Computed values

formula  symmetry  case  functional  strain energy [meV/atom]  σ (uniaxial, tension positive) [GPa]
SiGe  P3m1  +0.5% uniaxial strain along [1-100]  GFN1-xTB (tight binding)  0.187  0.529